formula; symmetry; theory; result; measured
BaLa5Ir3; Pbca; r²SCAN; "ρ 8.12 g cm⁻³; energy relative to competing phases 2 meV atom⁻¹; E_coh 5.43 eV per atom; electronic density of states at the Fermi level N(EF) 0.89 per eV per atom"; -
Ni4AlPSe4; P3m1; r2SCAN+rVV10; "ρ 5.68 g cm⁻³; E_coh 4.32 eV per atom"; -
YMnC2; Amm2; r²SCAN; "ρ 5.45 g cm⁻³; energy relative to competing phases -16 meV atom⁻¹; E_coh 6.00 eV per atom; electronic density of states at the Fermi level N(EF) 0.30 per eV per atom"; -
Co11O9(TeO3)2; P-1; r2SCAN+U+rVV10; ρ 5.95 g cm⁻³; -
BeGa2Te2; P3m1; r2SCAN+rVV10; "ρ 5.23 g cm⁻³; energy relative to competing phases 216 meV atom⁻¹; E_coh 3.13 eV per atom; electronic density of states at the Fermi level N(EF) 0.10 per eV per atom"; -
NiBe2; I4/mmm; r²SCAN; "ρ 5.01 g cm⁻³; energy relative to competing phases 33 meV atom⁻¹; E_coh 4.40 eV per atom; electronic density of states at the Fermi level N(EF) 0.29 per eV per atom"; -
AlZrMoS5; R3m; r2SCAN+rVV10; "ρ 3.95 g cm⁻³; energy relative to competing phases 26 meV atom⁻¹; E_coh 5.22 eV per atom; electronic density of states at the Fermi level N(EF) 0.17 per eV per atom"; -
Sr2MoO5; Pna21; r²SCAN; "ρ 5.28 g cm⁻³; energy relative to competing phases 3 meV atom⁻¹; E_coh 5.76 eV per atom"; -
Y3O4; Pnma; r²SCAN; "ρ 5.84 g cm⁻³; energy relative to competing phases 105 meV atom⁻¹; E_coh 6.97 eV per atom"; -
SiTe3; P21/c; r2SCAN+rVV10; "ρ 4.98 g cm⁻³; energy relative to competing phases 41 meV atom⁻¹; E_coh 3.10 eV per atom"; -
PbTcO3; R-3c; r²SCAN; "ρ 9.29 g cm⁻³; energy relative to competing phases 13 meV atom⁻¹; E_coh 5.02 eV per atom"; -
NaBaAlO3; C2/c; r²SCAN; "ρ 4.86 g cm⁻³; energy relative to competing phases 17 meV atom⁻¹; E_coh 5.33 eV per atom"; -
NaPdZn; Pmmm; r²SCAN; "ρ 4.96 g cm⁻³; energy relative to competing phases 21 meV atom⁻¹; E_coh 2.59 eV per atom; electronic density of states at the Fermi level N(EF) 0.29 per eV per atom"; -
Na2Fe3Si3; P21/m; r²SCAN; "ρ 3.83 g cm⁻³; E_coh 3.76 eV per atom; electronic density of states at the Fermi level N(EF) 0.381 per eV per atom"; -
NbV5Zn2; P-4m2; r²SCAN; "ρ 6.92 g cm⁻³; energy relative to competing phases 83 meV atom⁻¹; E_coh 4.10 eV per atom; electronic density of states at the Fermi level N(EF) 0.89 per eV per atom"; -
LiSrP; F-43m; r²SCAN; "ρ 2.63 g cm⁻³; E_coh 3.27 eV per atom"; -
KTiTe2; P2/c; r²SCAN; "ρ 4.68 g cm⁻³; E_coh 3.55 eV per atom"; -
MoCoPt2; P21/m; r²SCAN; "ρ 15.84 g cm⁻³; energy relative to competing phases 98 meV atom⁻¹; E_coh 5.62 eV per atom; electronic density of states at the Fermi level N(EF) 0.66 per eV per atom"; -
Li2O; Fm-3m; r²SCAN; "ρ 2.08 g cm⁻³; E_coh 3.98 eV per atom"; density = 2 g/cm³ (293 K), cohesive energy = 279.5 kcal/mol (antifluorite)
Ti2RhCu2Ge2Si2; Pnma; r²SCAN; "ρ 6.84 g cm⁻³; energy relative to competing phases 138 meV atom⁻¹; E_coh 4.81 eV per atom; electronic density of states at the Fermi level N(EF) 0.36 per eV per atom"; -
NaSnAs; P63mc; r²SCAN; "ρ 4.39 g cm⁻³; energy relative to competing phases -26 meV atom⁻¹; E_coh 2.81 eV per atom"; -
Zn3NiS5; Pmn21; r2SCAN+rVV10; "ρ 4.26 g cm⁻³; energy relative to competing phases 61 meV atom⁻¹; E_coh 3.56 eV per atom; electronic density of states at the Fermi level N(EF) 0.10 per eV per atom"; -
Hf3TaSb4; R3; r²SCAN; "ρ 11.65 g cm⁻³; energy relative to competing phases 59 meV atom⁻¹; E_coh 5.11 eV per atom; electronic density of states at the Fermi level N(EF) 0.36 per eV per atom"; -
Ca2Fe3IrGe4; P1; r²SCAN; "ρ 7.00 g cm⁻³; energy relative to competing phases 43 meV atom⁻¹; E_coh 4.49 eV per atom; electronic density of states at the Fermi level N(EF) 0.45 per eV per atom"; -